Calculations on RbBC (space group P6_3/mmc, no. 194) with DFT (LDA) yield an elastic stiffness c33 of 248.5 GPa, an elastic stiffness c44 of 49.11 GPa, a ν_H of 0.200, a polycrystalline P-wave velocity of 7.284 km/s, a polycrystalline transverse sound velocity of 4.459 km/s and an elastic Debye temperature θ_D of 635.3 K.

With DFT (LDA), we obtain for Al4NPAs2 (space group P-42m, no. 111) an elastic stiffness c33 of 144.5 GPa, an elastic stiffness c44 of 66.93 GPa, a ν_H of 0.268, a Vickers hardness (empirical model) of 7.978 GPa, a polycrystalline P-wave velocity of 6.903 km/s and a polycrystalline transverse sound velocity of 3.884 km/s.

Calculations on Sc3Pd2Zn (space group P4/mmm, no. 123) with DFT-HSE06 yield an elastic stiffness c33 of 150.4 GPa, an elastic stiffness c44 of 45.33 GPa, a ν_H of 0.304, a polycrystalline P-wave velocity of 5.033 km/s, a polycrystalline transverse sound velocity of 2.672 km/s and an elastic Debye temperature θ_D of 337.4 K.

With BEEF-vdW, we obtain for Ba2AuO2Br (space group R-3m, no. 166) an elastic stiffness c33 of 58.06 GPa, an elastic stiffness c44 of 11.10 GPa, a ν_H of 0.339, a polycrystalline P-wave velocity of 3.109 km/s, a polycrystalline transverse sound velocity of 1.536 km/s and an elastic Debye temperature θ_D of 168.4 K.

Calculations on In3GaAlSb5 (space group R3m, no. 160) with DFT-PBEsol yield an elastic stiffness c33 of 88.98 GPa, an elastic stiffness c44 of 20.83 GPa, a ν_H of 0.285, a Vickers hardness (empirical model) of 3.498 GPa, a polycrystalline P-wave velocity of 3.777 km/s and a polycrystalline transverse sound velocity of 2.071 km/s.

With DFT-PBEsol, we obtain for Ga3AlN3P (space group P3m1, no. 156) an elastic stiffness c33 of 302.4 GPa, an elastic stiffness c44 of 61.02 GPa, a ν_H of 0.290, a Vickers hardness (empirical model) of 10.51 GPa, a polycrystalline P-wave velocity of 6.960 km/s and a polycrystalline transverse sound velocity of 3.785 km/s.

With DFT-HSE06, we obtain for Sr2Au3Ge (space group R-3m, no. 166) an elastic stiffness c33 of 91.84 GPa, an elastic stiffness c44 of 19.67 GPa, a ν_H of 0.343, a polycrystalline P-wave velocity of 3.070 km/s, a polycrystalline transverse sound velocity of 1.499 km/s and an elastic Debye temperature θ_D of 176.4 K.

Calculations on HfTi2InC (space group P4/mmm) with SOGGA yield an elastic stiffness c33 of 345.0 GPa, an elastic stiffness c44 of 77.10 GPa, a ν_H of 0.247, a polycrystalline P-wave velocity of 5.861 km/s, a polycrystalline transverse sound velocity of 3.398 km/s and an elastic Debye temperature θ_D of 447.8 K.

With DFT-PBEsol, we obtain for CaRhSi (space group P4/nmm) an elastic stiffness c33 of 80.03 GPa, an elastic stiffness c44 of 44.13 GPa, a ħω_p (directional average) of 3.902 eV, an unscreened plasma energy in the basal plane of 3.896 eV, a Drude plasma frequency for light polarized along c of 3.913 eV and a direction-averaged ρλ of 16.35 10⁻¹⁶ Ω m².

Calculations on BaCaLa2Rh (space group P4/mmm, no. 123) with DFT-PBEsol yield an elastic stiffness c33 of 52.33 GPa, an elastic stiffness c44 of 11.97 GPa, a ħω_p (directional average) of 2.691 eV, an unscreened plasma energy in the basal plane of 2.825 eV, a Drude plasma frequency for light polarized along c of 2.399 eV and a direction-averaged ρλ of 21.08 10⁻¹⁶ Ω m².

Calculations on TaCuGe2 (space group P4/nmm) with DFT-PBEsol yield an elastic stiffness c33 of 236.5 GPa, an elastic stiffness c44 of 86.89 GPa, a ν_H of 0.285, a polycrystalline P-wave velocity of 5.004 km/s, a polycrystalline transverse sound velocity of 2.744 km/s and an elastic Debye temperature θ_D of 370.7 K.

With DFT-PBEsol, we obtain for W2TaMo3 (space group P4mm, no. 99) an elastic stiffness c33 of 495.8 GPa, an elastic stiffness c44 of 112.5 GPa, a ħω_p (directional average) of 7.293 eV, an unscreened plasma energy in the basal plane of 7.396 eV, a Drude plasma frequency for light polarized along c of 7.083 eV and a direction-averaged ρλ of 7.995 10⁻¹⁶ Ω m².